(100) Nb8Au surface in I4/mmm, t_film = 14.5 Å by optB88-vdW → density of states within about 0.2 eV of the Fermi level 1.129 states/eV per atom
rock-salt magnesium selenide, Bi(Mg), 1 out of 16 by PBEsol → substitution energy 3.59 eV
TiCoNiGa in F-43m by r2SCAN → density of states within about 0.2 eV of the Fermi level 0.255 states/eV per atom, mean Fermi velocity 3.808 10⁵ m/s, spin polarisation near the Fermi level 55.52 %, largest spin moment on one atom 1.384 μB
In5AlN5As in P3m1, Ge(Al), 1 out of 4 by MACE-MPA-0 (machine-learned potential) → substitution energy 2.53 eV
MgZn3S2TeSe in Pm by WC → formation energy -0.79 eV/atom
TiCoAl2 in R-3m by EAM (force field) (remark: doubtful: the cell is unstable against strain in DFT) → elastic constant C44 28.09 GPa, Poisson's ratio (Hill average) 0.311, longitudinal speed of sound in a polycrystal 5.595 km/s, transverse speed of sound in a polycrystal 2.931 km/s, elastic Debye temperature 390.7 K
Y6RuSb2 in P-62m, Ru(i)^{0}, periodic cell with 27 atoms by r2SCAN → largest shift of a host atom 1.195 Å
MgTi4InC2 in P-6m2, Pb substituting for Mg, 1 in 4 by AM05 (remark: doubtful: it includes the strain energy of another functional's geometry) → substitution energy -1.32 eV
VTe3 in P21/m by rev-vdW-DF2 → formation energy -0.19 eV/atom
BiGaO3 in Pnma, Va(Ga)^{0}, 40-site supercell, all Δμ = 0 relative to the elemental phases by optPBE-vdW (remark: doubtful: it includes the strain energy of another functional's geometry) → formation energy 6.16 eV
Mo3Se2S2Te2 in Cm by r²SCAN+rVV10 (remark: doubtful) → mean electron effective mass 0.66 m_e
NbIr7 in Fm-3m, Va(Ir)^{0} (next to 12 Ir), 32-atom supercell, Ir-rich conditions by r2SCAN (remark: doubtful) → formation energy 1.94 eV
ilmenite magnesium titanium trioxide, Y(Mg), 1 out of 8 by GW (G₀W₀@r²SCAN) → theoretical widest gap near the Fermi level 4.326 eV, theoretical gap between filled and empty levels 1.163 eV; vs observed: undoped MgTiO3 (geikielite, R-3): band gap 3.7 eV
(110) Ti4Ga5Sn surface in P4/m, t_film = 9.0 Å by HSEsol → density of states within about 0.2 eV of the Fermi level 0.403 states/eV per atom
Ba4AgIn in P4/mmm by r2SCAN → density of states within about 0.4 eV of the Fermi level 1.002 states/eV per atom
disodium peroxide (NaO) in Cmce, F(i)^{0}, periodic cell with 32 atoms by DD-PBE0 → theoretical widest gap near the Fermi level 4.821 eV, theoretical gap between filled and empty levels 1.182 eV, net spin moment of the cell 1 μB, largest spin moment on one atom 0.167 μB
(100) NiAgCu2 surface in I4/mmm, t_film = 5.6 Å by HSE06 (remark: doubtful: it includes the strain energy of another functional's geometry) → surface energy 1.37 J/m2
BaLaAgS3 in P21/m by PBEsol → formation energy -1.71 eV/atom
YFeIrSi2 in I-4m2, Co(Fe), 1 out of 5 by HSE06 → density of states within about 0.4 eV of the Fermi level 0.282 states/eV per atom
Ag2Cu in P4/mmm, He(i)^{0}, periodic cell with 24 atoms by HLE17 → density of states within about 0.4 eV of the Fermi level 0.228 states/eV per atom
HfAuN in I4/mmm, (100) surface, 3.9 Å film by r2SCAN → surface energy 1.33 J/m2
GaP in P42/mnm by HSE06 → theoretical band gap 1.88 eV; vs observed: GaP (sphalerite): band gap 2.3 eV
Mn2PdNiSb2 in R3m, V substituting for Mn (4-fold site), under +2% of biaxial strain in the (0001) plane ({111} on the underlying cubic axes), 25% V by PBEsol → lattice constant a 4.294 Å, lattice constant c 20.43 Å, mean distance from the doped site to its 4 nearest neighbours 2.581 Å, change in volume per atom 0.028 %
AgBiF5 in C2/c, Hg substituting for Ag, 1 in 4 by PBEsol → substitution energy -0.73 eV
Mg3La2Zn3 in R3m by SG4 (remark: doubtful: it includes the strain energy of another functional's geometry) → formation energy -0.25 eV/atom
LiBa2Sr2Bi3O12 in Fmmm by PBEsol → hole mass (harmonic mean over directions) 1.125 m_e
(001) In2Al surface in C2/c, t_film = 8.9 Å by r2SCAN → theoretical band gap 0.00 eV
Y2NiP in Amm2, (110) surface, 8.3 Å film by PBEsol → work function 3.20 eV
Ba2MgSeO6 in Fm-3m, (110) surface, 5.6 Å film by PBEsol → surface energy 1.14 J/m2
CaF2 in Fm-3m, (311) surface, 8.2 Å film by HSE06 → electron affinity 1.20 eV
Ag5Al, (11-20)-cut slab, ~9 Å slab cut parallel to {110} of the cubic parent structure, with Cd occupying the outermost Ag sites by HSE06 → density of states within about 0.2 eV of the Fermi level 0.281 states/eV per atom
Sc2Rh4ZnSn in R-3m, (10-10) surface, 5.1 Å film by PBEsol → density of states within about 0.2 eV of the Fermi level 0.558 states/eV per atom